Simulation summary

crystal; space group; method; result
TaAu4; C2/m; PBEsol; "mass per unit volume 19.02 g cm⁻³; mean nearest-neighbour (NN) spacing 2.820 Å; lattice parameter along the a axis 8.978 Å; unit-cell edge length b 4.186 Å; cell length c 6.345 Å; β angle of the conventional unit cell 134.8 °"
SrMo2SiGeC; P4mm; r2SCAN; "mass per unit volume 6.432 g cm⁻³; mean nearest-neighbour (NN) spacing 2.373 Å; average nearest-neighbor distance around Si (CN = 5) 2.575 Å; average nearest-neighbor distance around Ge (CN = 5) 2.656 Å"